Calculated properties

crystal	case	method	remark	result
MeCHO adsorbed on Si(100)-(2×1), with one Cl on each dimer atom	intact molecule, surface coverage 0.85 nm^-2	r2SCAN+rVV10	not checked against measurements; at best metastable, as a reacted form is lower in r2SCAN+rVV10	adsorption energy E_ads (negative = exothermic) -0.22 eV
HfBr4 adsorbed on Ru(0001), with a quarter layer of O in hcp hollows (2×2)	coverage 0.99 per nm², intact	vdW-DF2	not checked against measurements; partly dissociated, with a bond stretched by over 18%; a bond of the surface opens	adsorption energy E_ads (negative = exothermic) -1.66 eV
HNEt2 adsorbed on amorphous SiO2 with 4.1 OH per nm²	coverage 0.69 per nm², intact	r2SCAN+rVV10	this method missed its lab check; one small patch, and a learned potential made the glass; the surface is metastable, as it has a lower form; at best metastable, as a reacted form is lower in r2SCAN+rVV10	adsorption energy E_ads (negative = exothermic) -1.08 eV
EtSH adsorbed on bare monoclinic HfO2(001)	intact molecule, surface coverage 0.95 nm^-2	rev-vdW-DF2//r2SCAN+rVV10	not checked against measurements; the surface is metastable, as it has a lower form; at best metastable, as a reacted form is lower in r2SCAN+rVV10	adsorption energy E_ads (negative = exothermic) -1.11 eV
atomic bromine adsorbed on molybdenum (110) with nitrogen preadsorbed at 8.0 atoms/nm²	slab area 1.12 × 10⁻¹⁴ cm² per cell	optB88-vdW//rev-vdW-DF2	the same calculation in rev-vdW-DF2 missed its lab check on clean surfaces	E_ads (negative if bound) -2.85 eV; weakening of adsorption relative to the clean surface (positive if weaker) 1.17 eV
Te(iPr)2 adsorbed on hydroxylated α-Al2O3(0001), with 15.3 bridging OH per nm²	coverage 0.73 per nm², intact	ωB97M-V//r2SCAN+rVV10	not checked against measurements	adsorption energy E_ads (negative = exothermic) -0.80 eV